First-principles data

r2SCAN meta-GGA predicts that AgScF<sub>4</sub>(010) surface in P2<sub>1</sub>/c (slab thickness = 7.8 Å) has an electron affinity of 3.88 eV.